Calculations on Ca3SiO5 [P-43m] with PBEsol yield a formation energy of -3.03 eV/atom. As measured, Ca3SiO5 (phase not stated) has a formation enthalpy of -2929.2 kJ/mol, or -3.3732 eV/atom (single crystal, 298 K). With PBEsol, we obtain for Zr6Cr3Ir2Pt [No. 65] (remark: without LO-TO splitting) a highest zone-center phonon frequency of 246 cm-1. Calculations on TlAuI2 [C2/m] (-1% uniaxial strain along [001]) with SCAN+rVV10 yield a computed smallest direct gap of 2.250 eV. With rev-vdW-DF2, we obtain for HfSeTe [No. 12] (remark: without LO-TO splitting) a highest zone-center phonon frequency of 201 cm-1. Calculations on NaGaS2 [No. 122] with PBEsol yield a bulk modulus of 36 GPa. With SevenNet-0 (machine-learned potential), we obtain for Lu2InGe [No. 38] (remark: without LO-TO splitting) a highest zone-center phonon frequency of 164 cm-1. Calculations on B4PAsSb2 [No. 25] with r2SCAN yield a hole mass (harmonic mean over directions) of 0.224 m_e. With SevenNet-l3i5 (machine-learned potential), we obtain for Rb5NaO2Te [No. 123] a bulk modulus of 16 GPa. Calculations on Ca2AuN [R3m] with mTASK yield a mean electron effective mass of 0.20 m_e. Calculations on MgZn4O5 [No. 87] with SevenNet-l3i5 (machine-learned potential) yield a shear modulus (Hill average) of 65.23 GPa, a Young's modulus (Hill average) of 173.0 GPa, an elastic constant C11 of 239.4 GPa, an elastic constant C12 of 123.0 GPa, an elastic constant C13 of 134.2 GPa and an elastic constant C33 of 229.7 GPa. With HSE06, we obtain for FeRhPt4 [No. 38] (fixed FeRhNi4 cell) a net magnetic moment of 1.04 μB/atom. With PET-OMat-S (machine-learned potential), we obtain for CdAl2SeTe3 [No. 1] a volume of 32.1 Å³/atom.